## Mn2CoSn (space group F-43m), -1% biaxial strain in the (111) plane
HSE06 results
density of states within about 0.2 eV of the Fermi level: 0.253 states/eV per atom
energy relative to the unstrained cell: 2.127 meV/atom
mean in-plane stress, positive in tension: -2.496 GPa

## RhAl3 (space group C2/c)
AM05 results
density of states within about 0.2 eV of the Fermi level: 0.396 states/eV per atom